Calculated properties

Crystal & Symmetry & Theory & Transverse wave speed c$_T$ in a polycrystalline solid [km s⁻¹] & Debye temperature derived from elastic moduli [K] \\
\hline
Ag$_2$AsLiSe$_3$Te & P1 & PET-OMAD-S (machine-learned potential) & 1.337 & 153.7 \\
NbNi2 & Immm & GGA-PBEsol & 2.707 & 389.6 \\
C$_2$CoY & Amm2 & GGA-PBEsol & 4.122 & 601.6 \\
AsCaClMg$_3$Se$_2$ & Immm & PBE0 & 3.019 & 353.7 \\
Ge$_4$N$_8$SiSn & R3m & GGA-PBEsol & 5.038 & 764.6 \\
Al$_4$AsSb$_3$ & P2$_1$ & GGA-PBEsol & 2.661 & 301.4 \\
GdO$_4$Sb & P2/c & HSE & 3.058 & 430.9 \\
Sc3RuRh2 & P-3m1 & PET-OMAD-S (machine-learned potential) & 2.911 & 384.2 \\
Cd$_2$CuO$_4$Zn & P$\bar{4}$2m & HSE & 2.027 & 285.7 \\
Ca$_2$GeS$_4$Sn & P2/m & LDA & 3.284 & 388.4 \\
Be$_2$CdS$_2$Se$_2$Zn & C2 & GGA-PBEsol & 2.772 & 344.4 \\
AsCaCdSbSr & Cmc2$_1$ & GGA-PBEsol & 2.182 & 236.4 \\
FeGeN2 & P63/mmc & GGA-PBEsol & 4.207 & 646.3 \\
GeSi7 & Amm2 & r²SCAN & 4.983 & 600.0 \\
AsO$_8$VY$_2$ & I$\bar{4}$m2 & LDA & 3.470 & 495.4 \\
CP$_3$Zr$_4$ & Pm$\bar{3}$m & GGA-PBEsol & 4.177 & 539.1 \\
Ge3Si11 & R3m & GGA-PBEsol & 4.432 & 533.2 \\
GaLaZn & Imm2 & GGA-PBEsol & 2.463 & 291.4 \\
AlGa$_2$In$_2$N$_5$ & I$\bar{4}$m2 & GGA-PBEsol & 3.633 & 517.5 \\
YTaN2O & Pmc21 & GGA-PBEsol & 3.404 & 486.6 \\
BiGa2Cs2AsO & Cm & GGA-PBEsol & 1.622 & 175.0 \\
Co$_3$CrTa$_6$V$_2$ & Immm & MACE-MPA-0 (machine-learned potential) & 2.277 & 310.8 \\
AuClCsI$_2$Rb$_3$ & Pm & GGA-PBEsol & 1.167 & 109.5 \\
I$_4$Na$_2$Sr & C2/m & GGA-PBEsol & 1.133 & 111.3 \\